Simulation summary

| crystal | case | method | remark | result |
|---|---|---|---|---|
| reaction CHNH(a) → HCN(a) + H(a) on RhSi(011) in the MnP structure with Si termination (axes b < a < c) | - | RPBE//rev-vdW-DF2 | not checked against measurements | Δ_rE for separately adsorbed species 0.51 eV |
| TiF4* + AlH2* -> AlH2F* + TiF3* on γ-TiAl(110) with Al termination | - | rev-vdW-DF2 | this method puts whole depositions too far uphill; a bond is so stretched that an adsorbate may be little more than its pieces | Δ_rE for separately adsorbed species 0.37 eV |
| bare Ru(0001) | reaction Hf(NO3)4 → HfN4O11* + O* (in which further bonds part too), 1.01 nm² cell | RPBE//r2SCAN+rVV10 | not checked against measurements; other bonds change too | E(adsorbed products) − E(separated reactants) -3.63 eV |
| amorphous Si3N4 with 4.3 NH2 and 4.3 NH per nm² | reaction [C2H3O2]* + Hf(OiPr)4 → OiPr* + [C2H3O2]Hf(OiPr)3 (Hf(OiPr)4 = tetraisopropoxohafnium) at a full inhibitor layer of acetic acid (bound by AcOH + NH2* → C2H3O2* + NH3; 4.3 per nm²), less one molecule per cell,, 1.16 nm² cell | rev-vdW-DF2//r2SCAN+rVV10 | not checked against measurements; its edge-sharing tetrahedra may be unusually reactive; one patch of a glass that a learned potential made; the slab has a lower form | E(adsorbed products) − E(separated reactants) -1.01 eV; reaction energy including product desorption, relative to the separated reactants -0.41 eV |
| Al(N(CH3)3)* dissociating to Al* + N(CH3)3* on Al3Sc(111) terminated by both Al and Sc | - | rev-vdW-DF2 | this method puts whole depositions too far uphill | Δ_rE for separately adsorbed species 0.03 eV |
| elementary step SiClI3* → SiI3* + Cl* over the silicon-terminated (021) facet of C49-phase TiSi2 (axis convention a < c < b) | - | rev-vdW-DF2 | not checked against measurements; the surface itself rearranges; an adsorbate has partly split | Δ_rE for separately adsorbed species -1.51 eV |
| conversion of adsorbed CHC(C)O and adsorbed oxygen into adsorbed CC(C)O and adsorbed OH on Mo(321) | - | rev-vdW-DF2 | not checked against measurements | Δ_rE for separately adsorbed species 0.76 eV |
| reaction Ni(Me-amd)* + H* → Ni* + HMe-amd* on Ni/Si-terminated NiSi(111) | HMe-amd: N,N'-dimethylacetamidine, Me-amd: N,N'-dimethylacetamidinate | RPBE//rev-vdW-DF2 | this method puts whole depositions too far uphill | Δ_rE for separately adsorbed species 0.63 eV |
| amorphous SiO2 with 4.1 OH/nm² | reaction hexyne → C6H10(HO)* (in which the surface's Si-O bond parts, with what it took from the surface in brackets; hexyne = 3-hexyne), lateral cell area: 1.45 nm² | rev-vdW-DF2//r2SCAN+rVV10 | not checked against measurements; one patch of a glass that a learned potential made; the slab has a lower form | energy of the adsorbed products relative to the separated reactants, with surface annealing -0.95 eV |
| mono-H-terminated Si(100)-(2×1) (one H bonded to each dimer atom) | etch step (*Si)2SiF2 → the surface without it + SiF2(g) (SiF2 leaving; once the site has reacted with 1 HF), lateral cell area of 1.18 nm² | RPBE//r2SCAN+rVV10 | r2SCAN+rVV10 missed its lab check on desorption | reaction energy including product desorption 2.39 eV |
| the reaction AlH3F* + RuF4* → RuHF4* + AlH2F* on Al-terminated RuAl(100) | - | optB88-vdW//rev-vdW-DF2 | this method puts whole depositions too far uphill | Δ_rE for separately adsorbed species 0.83 eV |
| reaction Ir(Cp)* → Ir(cyclo[CCHCHCHCH])* + H* on Si-terminated IrSi(011) (axes b < a < c) | - | r2SCAN+rVV10//rev-vdW-DF2 | this method puts whole depositions too far uphill | Δ_rE for separately adsorbed species 0.53 eV |
| the reaction CH4* → CH3* + H* on Si-terminated NbSi2(10-12) | - | RPBE//rev-vdW-DF2 | not checked against measurements | Δ_rE for separately adsorbed species -0.03 eV |
| elementary step Ir(acac)(CO)* → Ir(CO)* + acac* over Ir(211) | acac: acetylacetonate | r2SCAN+rVV10//rev-vdW-DF2 | this method puts whole depositions too far uphill | Δ_rE for separately adsorbed species -0.47 eV |
| the reaction cyclo[C(CH2CH3)CH2CH2CHCH]* → EtCpH* + H* on Si-terminated CoSi2(111) | EtCpH: 1-ethylcyclopentadiene | optB88-vdW//rev-vdW-DF2 | not checked against measurements | Δ_rE for separately adsorbed species 0.35 eV |
| amorphous HfO2 with 6.7 OH/nm² | reaction [C4H10O3P]* + Ru(tmm)(CO)3 → [C4H10O3P]Ru(tmm)(CO)2* + CO (Ru(tmm)(CO)3 = tricarbonyl(trimethylenemethane)ruthenium) at a full inhibitor layer of butylphosphonic acid (bound by BuPO3H2 + OH* → PC4H10O3* + H2O; 3.3 per nm²), less one molecule per cell,, lateral cell area: 1.19 nm² | rev-vdW-DF2//r2SCAN+rVV10 | not checked against measurements; one patch of a glass that a learned potential made; the separated products may be too high | reaction energy including product desorption, relative to the separated reactants 0.89 eV |
| otherwise clean Ge(001)-2×1 | reaction GeH3* → GeH2* + H* (decomposition of an adsorbed fragment; the group's H moves to a surface Ge atom that is bonded to its site, and its Ge atom bonds to a surface Ge atom that is bonded to its site) at neighbouring atoms of two dimers in one row (Ge-GeH3 and Ge-H), 2.56 nm² cell | RPBE//r2SCAN+rVV10 | not checked against measurements | reaction energy for forming the product at the most favourable site found -0.12 eV |
| bare Nb(110) surface | reaction MoCl5 → MoCl4* + Cl* (dissociative adsorption), 1.23 nm² slab cell | r2SCAN+rVV10 | not checked against measurements; other bonds change too | reaction energy from separated reactants to product -10.3 eV |
| the reaction MoOCl* → MoO* + Cl* on Si-terminated Mo5Si3(110) | - | r2SCAN+rVV10//rev-vdW-DF2 | this method puts whole depositions too far uphill | Δ_rE for separately adsorbed species 0.19 eV |
| *HCO → *CH + *O over Cu(111) | - | optB88-vdW//rev-vdW-DF2 | not checked against measurements | Δ_rE for separately adsorbed species 0.63 eV |
| OH-covered wurtzite CoO(0001) (5.7 bridging OH/nm²) as a model for the native oxide on Co | reaction MoCl5 → MoCl5* (between the inhibitors) at a full inhibitor layer of aniline (bound by aniline + OH* → C6H6N* + H2O; 3.6 per nm²), lateral cell area: 1.40 nm² | HSE06-D3(BJ)//r2SCAN+rVV10 | not checked against measurements | E(adsorbed products) − E(separated reactants) -2.77 eV |
| cyclo[CH(SiI)CHCHCHCH]* → Cp* + SiI* (* = adsorbed) on Si-terminated tetragonal MoSi2(112) | - | RPBE//rev-vdW-DF2 | not checked against measurements; the surface itself rearranges | Δ_rE for separately adsorbed species 0.28 eV |
| elementary step CH2NH(ad) → CH2(ad) + NH(ad) on TiSi(210) terminated by Si atoms (axis order b < c < a) | - | rev-vdW-DF2 | not checked against measurements | Δ_rE for separately adsorbed species -1.02 eV |
| otherwise hydrogen-covered GaN(000-1) surface | reaction CH3* + H* → CH4(g) (recombinative desorption) at two neighbouring top atoms (N-CH3 and N-H), θ_H = 0.75 ML, cell area 1.05 nm² | RPBE//r2SCAN+rVV10 | not checked against measurements | ΔE_rxn (separated products) 3.16 eV |
| the reaction AlClI2* → AlI2* + Cl* on Al/Ir-terminated IrAl(110) | - | optB88-vdW//rev-vdW-DF2 | this method puts whole depositions too far uphill | Δ_rE for separately adsorbed species 0.80 eV |
| amorphous Ta2O5 with 4.7 OH/nm² | reaction MoCl5 → MoCl4* + Cl* (with one of the surface's O pulled off it and onto the Mo in the product's settled form), lateral cell area: 1.27 nm² | rev-vdW-DF2//r2SCAN+rVV10 | not checked against measurements; one patch of a glass that a learned potential made; other bonds change too; the slab has a lower form | energy of the adsorbed products relative to the separated reactants, with surface annealing -2.30 eV |
| OH* → H* + O* on Rh(211) | - | RPBE//rev-vdW-DF2 | not checked against measurements | Δ_rE for separately adsorbed species 0.14 eV |
| clean TiN (100) facet | reaction MoF6 → MoF5* + F* at a full inhibitor layer of 3-hexyne (bound by hexyne → C6H9* + ½ H2; 2.8 per nm²), less one molecule per cell,, lateral cell area: 1.78 nm² | rev-vdW-DF2//r2SCAN+rVV10 | not checked against measurements; its electronic state is in doubt | E(adsorbed products) − E(separated reactants) -5.40 eV |
| the reaction MoO(NH3)Cl* → MoO(NH3)* + Cl* on Mo/N-terminated β-Mo2N(001) | - | optB88-vdW//rev-vdW-DF2 | this method puts whole depositions too far uphill | Δ_rE for separately adsorbed species 0.49 eV |
| bare W(110) surface | reaction Ta(NMe2)5 → Ta(NMe2)4* + NMe2* (Ta(NMe2)5 = pentakis(dimethylamido)tantalum) at a full inhibitor layer of (dimethylamino)trimethylsilane (bound by SiMe3(NMe2) → SiC5H14N* + ½ H2; 2.0 per nm²), less one molecule per cell,, lateral cell area: 1.48 nm² | rev-vdW-DF2//r2SCAN+rVV10 | not checked against measurements; a product has no bond to the surface, and might desorb | E(adsorbed products) − E(separated reactants) -0.90 eV |
| elementary step *Cp → *cyclo[CCHCHCHCH] + *H on the Al/Rh termination of RhAl(110) | - | RPBE//rev-vdW-DF2 | not checked against measurements | Δ_rE for separately adsorbed species 0.54 eV |
| splitting of surface-bound Ta(NH)Cl4 into surface-bound TaCl4 and NH on the nitrogen-terminated (10-11) face of the epsilon phase of TaN | - | RPBE//rev-vdW-DF2 | this method puts whole depositions too far uphill; a bond is so stretched that an adsorbate may be little more than its pieces | Δ_rE for separately adsorbed species -0.59 eV |